DFT-PBE run on KAuCd4As2 in R-3m finished: volume = 27 Å³/atom
vdW-DF3-opt2 run on InBi in P4/nmm finished: density = 8.88 g/cm³, energy above competing phases = 1 meV/atom, states at Fermi level = 0.21 per eV per atom
r²SCAN, from the optical spectrum run on Li2CaRh in Fm-3m finished: plasma energy of the free electrons = 4.52 eV
DFT-PBEsol run on Ca2N in R-3m finished: density = 2.25 g/cm³, states at Fermi level = 0.30 per eV per atom